Calculated properties

- Co(0001), with a full layer of H in fcc hollows versus amorphous SiO2 with 4.1 OH per nm², initial uptake of HfCl4 after the inhibitor (dimethylamino)trimethylsilane (100 Pa; a layer with a one-molecule gap in each cell wherever it stays), precursor at 10 Pa: transition-state theory on optB88-vdW//r2SCAN+rVV10 (no better than guessing on published processes) (remark: r2SCAN+rVV10 missed its lab check on sticking probabilities; first steps on ideal surfaces, not a film's selectivity; one patch of a glass that a learned potential made; the limits are for a further step that takes 1 s or no time; the slab has a lower form; this approach missed its lab check on selectivity; uptake on H-covered Co may be too high; uptake on SiO2 may be too high) lower limit of log10 of the uptake rate on H-covered Co over that on SiO2 (150 °C) -22.7, lower limit of log10 of the uptake rate on H-covered Co over that on SiO2 (250 °C) -20.9, upper limit of log10 of the uptake rate on H-covered Co over that on SiO2 (150 °C) -10.8, upper limit of log10 of the uptake rate on H-covered Co over that on SiO2 (250 °C) -8.9